r2SCAN gives NaF2 in No. 71 an electron density of states mass of 10 m_e, an effective density of conduction states at 300 K of 8e+20 per cm³, a hole mass of 1.7 m_e, a hole density of states mass of 14 m_e, an effective density of valence states at 300 K of 1.4e+21 per cm³ and a distance to the next valence band of its spin of 0.01 eV.